We ran GGA-PBEsol on the band of the Mo-H stretch of MoH bonded to three Cl and O (one mode per cell) at the reacting site after the step O-MoCl4* + SiH4 → O-MoHCl3* + SiH3Cl (earlier: MoCl5 binds at O-H and loses Cl as HCl) on Q³ α-cristobalite SiO$_2$(101) surface (4.9 SiOH nm⁻²) (slab model with a cell area of 1.6 nm²) (remark: such values missed their lab check in r2SCAN+rVV10; the product may have lower forms) and found that its harmonic normal-mode frequency is 1958 1/cm. We ran r2SCAN meta-GGA on a vanadium interstitial in molybdenum nitride (MoN) (Pnma, no. 62) and found that its V Bader charge is 1.14 e, its V magnetic moment is 0 μB, its relaxation volume ΔV$_{rel}$ is 15.2 Å3, its d$_{min}$(V-N) is 1.87 Å and its d$_{min}$(V-Mo) is 2.35 Å. We ran DD-r²SCAN on silicon replacing aluminum paired with zinc replacing aluminum (SiAl–ZnAl) in corundum (Al$_2$O$_3$) (energetically preferred configuration in each charge state) (remark: the pair may not be bound; not checked against measurements) and found that its algebraically smallest eigenvalue of P$_{ij}$, the elastic dipole tensor, in the -2 charge state with E$_F$ at the valence-band edge (positive if the crystal expands) is 9.2 eV, its P$_2$ (principal elastic dipole components ordered P$_1$ ≤ P$_2$ ≤ P$_3$, positive = expansive), q = -2, E$_F$ = E$_{VBM}$ is 32.4 eV and its highest elastic dipole principal value for the defect with charge -2, Fermi level at the top of the valence band (expansion positive) is 36.0 eV. When the aqueous cleavage of the Si-Br bond of Si(SiH3)3-Br (a cluster model of silicon after a halogen's etch) by HF (6 further explicit waters, etchant at 1 mol/L, associative path) is calculated with r²SCAN-D4/SMD//B3LYP-D4 (remark: this method missed its lab check; the change with temperature is unreliable; rough, as its top isn't a saddle), the log10 of the per-bond transition state theory rate in s⁻¹ at 80 °C in 1 M etchant is 6.6. When the gas-phase reaction GeCl$_4$ + H$_2$O$_2$ → GeCl$_3$OOH + HCl is calculated with transition-state theory with Eckart tunneling on PBE0-D3(BJ)//ωB97X-D3(BJ) (remark: the same calculation in ωB97M-V missed its lab check on rates), the common logarithm of the high-pressure limiting rate coefficient in cm³ molecule⁻¹ s⁻¹ at 100 °C is -26.2, the common logarithm of the high-pressure limiting rate coefficient in cm³ molecule⁻¹ s⁻¹ at 200 °C is -23.5, the common logarithm of the high-pressure limiting rate coefficient in cm³ molecule⁻¹ s⁻¹ at 300 °C is -21.8 and the common logarithm of the high-pressure limiting rate coefficient in cm³ molecule⁻¹ s⁻¹ at 400 °C is -20.5. We ran LAK on r²SCAN geometries on α-Ga$_2$O$_3$ (R-3c) doped with Hf on 3.12% of the Ga sites (1.3×10²¹ cm⁻³) (neutral dopants in a periodic supercell, undoped r2SCAN lattice parameters, without SOC) (remark: not checked against measurements) and found that its VBM energy of the doped crystal relative to the pristine VBM, after alignment at the host cores is -0.063 eV, its spectral weight P$_{Km}$(k) of the valence band edge state is 96 %, its Hf-projected weight of the valence-band edge is 0.1 %, its host-core-aligned shift of the conduction band minimum (CBM) with doping is 0.048 eV, its fraction of spectral weight preserved at the conduction band edge is 98 % and its CBM weight on Hf is 0.6 %. We ran r²SCAN+rVV10 on acetylacetone (enol) adsorbed on GaN(10-10), with one NH2 on each top Ga and one H on each top N (coverage 1.01 per nm², intact) (remark: at best metastable, as a reacted form is lower in r2SCAN+rVV10) and found that its total Bader charge summed over the adsorbate atoms, net of nuclear charge is -0.03 e and its vacuum level shift ΔE$_{vac}$ due to adsorption is -0.65 eV. When the band of the antisymmetric C-H stretch of CH3 bonded to Al and Rh (2 modes per cell) at the reacting site after the step AlMe3 → AlMe2* + Me* on clean Rh(111) (slab model with a cell area of 1.0 nm²) is calculated with r²SCAN+rVV10 (remark: such values missed their lab check in r2SCAN+rVV10; the product may have lower forms), the harmonic band position averaged over modes with intensities as weights is 3009 1/cm, the 0→1 transition wavenumber (Morse oscillator estimate) is 2876 1/cm and the harmonic vibrational frequency upon H-to-D isotopic substitution is 2224 1/cm. We ran r2SCAN meta-GGA on an O vacancy near the interface of SiO$_2$-on-Si(001) (structure model 3) (2.0 Å into the amorphous SiO2 from interface 1, total charge 0, reaction: Si-Si + NH3 → Si-NH2 + H-Si) (remark: one path at one site in one model; an end point may not be fully relaxed; may include a change elsewhere in the stack; more than one step, with one saddle converged; the path dips below its end; only H's modes are counted, with one too many at the saddle; not checked against measurements) and found that its ZPE correction to the forward barrier (H) is -0.050 eV, its ZPE correction to E$_a$,fwd with D in place of H is -0.035 eV, its ΔZPE of the reverse barrier with hydrogen is 0.049 eV, its ΔE$_{ZPE}$,rev (D) is 0.035 eV, its zero-point energy of the products minus that of the reactants, with hydrogen is -0.099 eV and its ΔZPE of reaction for D is -0.070 eV. When F on O's site next to Zr on Hf's site in HfO2 (Pca21) (in its lowest form at each charge) is calculated with r2SCAN meta-GGA (remark: not checked against measurements), the (0/+) CTL above the VBM is 4.49 eV, the dε(+1/0)/dP, referenced to the VBM is 15 meV/GPa and the pressure coefficient of E$_C$ − ε(+1/0) is -4 meV/GPa. When the reaction HBr(g) → HBr(surface, split or whole) on clean (110) surface of rutile-phase TiO$_2$ following HBr adsorption to a coverage of 7.8 molecules/nm² (in-plane supercell area: 1.15 nm2) is calculated with HSE06//r²SCAN+rVV10 (remark: not checked against measurements; a rebuilt layer, which a real surface needn't reach; sensitive to the slab's thickness), the ΔE$_r$ averaged over coverage from 0 to this value is -0.51 eV and the avg. reaction energy, initial coverage 5.2 nm⁻², final coverage as stated is -0.01 eV. We ran r²SCAN ΔSCF on a metal with a share of the trapped electrons at an O vacancy holding one H (charge -1; with two electrons trapped on metals) in a-In-Ga-O (cation ratio In:Ga = 1:5) (remark: not checked against measurements; a learned potential made the glass; without the cell's charged background, about 0.2 eV higher per unit of positive charge; some sites may ionize in a larger cell; some sites aren't minima in HSE06; some sites include a lasting rearrangement of the glass; most sites are probably less stable than at charge +1) and found that its ΔE$_B$(Ga 2p) relative to the Ga average in the defect-free film (mean of 42 sites where the atom is Ga) is -0.61 eV, its minimum Ga 2p core-level shift (CLS) across 42 Ga sites, referenced to the mean Ga binding energy in the defect-free film is -1.51 eV, its Ga 2p core-level binding energy shift relative to the Ga average in the defect-free film (maximum over 42 sites where the atom is Ga) is -0.16 eV, its ΔE$_B$(Ga 2p) relative to the Ga average in the defect-free film (mean of the 25 sites coordinated to 3 O) is -0.62 eV, its mean Ga 2p binding-energy shift of the 9 sites coordinated by 3 O and 1 H, referenced to the mean for Ga in the defect-free film is -0.64 eV and its ΔE$_B$(Ga 2p) relative to the Ga average in the defect-free film (mean of the 6 sites coordinated to 4 O) is -0.55 eV.